rhombohedral MnMo₃ (R-3m)
functional: GGA-PBE
volume: 14.8 Å³ per atom

monoclinic Ga₃AlN₃P (Cm), uniaxial strain ε = -2% along [001]
functional: PET-MAD-S 1.6 (machine-learned potential)
volume: 13.0 Å³ per atom